Computed values

Ba4 Hf1 O12 Ti1 Zr2 (I4/mmm, #139) / PBEsol / mixing enthalpy with respect to P4/mmm Ba2HfZrO6 and P4/mmm Ba2TiZrO6 -0.249 meV/atom